{"compound": "W₂O₇", "space_group": "I4̄", "method": "r2SCAN", "shear modulus μ [GPa]": 44, "Young's modulus E [GPa]": 116}
{"compound": "MgHfZr₄N₆", "space_group": "C2/m", "method": "r2SCAN", "shear modulus μ [GPa]": 172, "Young's modulus E [GPa]": 419}
{"compound": "Co₃NiSi₈", "space_group": "P4/mmm", "method": "r2SCAN", "shear modulus μ [GPa]": 85, "Young's modulus E [GPa]": 221}
{"compound": "TiVO₄", "space_group": "C2/m", "method": "r2SCAN", "shear modulus μ [GPa]": 63, "Young's modulus E [GPa]": 169}
{"compound": "IrSn₃", "space_group": "Cmce", "method": "r2SCAN", "shear modulus μ [GPa]": 57, "Young's modulus E [GPa]": 144}
{"compound": "Cs3VO3(O2)", "space_group": "P212121", "method": "r2SCAN", "shear modulus μ [GPa]": 8, "Young's modulus E [GPa]": 23}
{"compound": "double perovskite Ba₂ScTaO₆", "space_group": "Fm3̄m", "method": "r2SCAN", "shear modulus μ [GPa]": 103, "Young's modulus E [GPa]": 255}
{"compound": "CoAl₂O₄", "space_group": "Fd3̄m", "measured": "Young's modulus 285 GPa (ceramic, 298 K, extrapolated to zero porosity)", "method": "r²SCAN+U+rVV10", "shear modulus μ [GPa]": 100, "Young's modulus E [GPa]": 259}